Calculated properties

ωB97M-V/C-PCM//B3LYP-D4 run on aqueous oxidation of the Si-Si bond of SiH(SiH3)F-SiH3 (a silicon cluster model) by H2O2 with F⁻, 3 further explicit waters, etchant at 1 mol/L, its parts already together, multistep oxidation (remark: this method missed its lab check; the change with temperature is unreliable) finished: log10(k_Eyring/s⁻¹) per bond at 80 °C with 1 mol/L pre-associated etchant = 5.0
PBE0-D3(BJ)/SMD//B3LYP-D4 run on aqueous cleavage of the Ge-O bond of Ge(GeH3)3-OH (a cluster model of germanium) by water, 3 further explicit waters, in pure water, associative path (remark: this method missed its lab check; the change with temperature is unreliable) finished: log10 of the Eyring rate constant per bond (s⁻¹) in pure water at 80 °C = -4.4, log10 of the Eyring rate constant per bond (s⁻¹) in pure water at 160 °C = -2.7
r2SCAN-D4/SMD//B3LYP-D4 run on Sc-O bond breaking by OH⁻(aq) in Sc2O3 modeled as a ScF2(H2O)-OSc(OH)2(H2O) cluster, 3 further explicit waters, etchant at 1 mol/L, hydrolysis (remark: this method missed its lab check; the change with temperature is unreliable; the metal has fewer neighbors than in many solids, so may react far more easily than its film; the metal may hold too few waters; ωB97M-V's barriers on metals are below measured ones; forms with a further bridge, which can be much lower, were left out) finished: log10 of the per-bond transition state theory rate in s⁻¹ at 80 °C in 1 M etchant = 7.8
LC-ωPBE-D3(BJ)/SMD//B3LYP-D4 run on the aqueous cleavage of the Si-C bond of Si(OH)F2-CH2SiH3 (a cluster model of SiC or SiCO) by OH⁻ with N(CH3)4⁺, 3 further explicit waters, etchant at 1 mol/L, its parts already together, associative path (remark: this method missed its lab check; the change with temperature is unreliable) finished: log10(k_Eyring/s⁻¹) per bond at 80 °C with 1 mol/L pre-associated etchant = -6.9